DFT results

[PBEsol] Al_Hf in the TiN(001)/m-HfO2(010)/TiN(001) stack with 3.7 excess O per nm², in m-HfO2, 3.3 Å from the outermost atomic plane of the electrode at interface 1, coordinated by 6 O, 9.4×10¹³ cm⁻² (remark: one site in one model): Bader electrons gained by the electrode from the defect = -0.35, charge state of the Al atom by Bader charge partitioning = 2.54 e
[PBEsol] oxygen vacancy in a metal-insulator-metal structure with amorphous Al2O3 and Pt(111) electrodes, interface #1, 2.3 Å from the electrode's outermost atomic layer, first shell of 2 Al and 1 Pt, 9.9×10¹³/cm² (remark: one site in one model; only metastable here): Bader electrons gained by the electrode from the defect = 1.05
[HSE06] Mg on Hf's site in a stack of monoclinic HfO2(001) between Ti3AlC(001) electrodes, 2.9 Å from the outermost electrode plane at interface 1, site bonded to 6 O, 7.5×10¹³ cm⁻² (remark: one site in one model; run without spin): Bader electrons gained by the electrode from the defect = -0.32, charge state of the Mg atom by Bader charge partitioning = 1.76 e
[HSE06] an O vacancy in a stack of amorphous Ta2O5 between TiN(001) electrodes with 5.2 more O per nm², 4.2 Å from the electrode's outer plane at interface 2, in the amorphous Ta2O5, at a site bonded to 2 Ta, 8.6×10¹³ per cm² (remark: one site in one model; only metastable here): Bader electrons gained by the electrode from the defect = 0.00, shortest Ta-Ta distance across the vacancy = 3.03 Å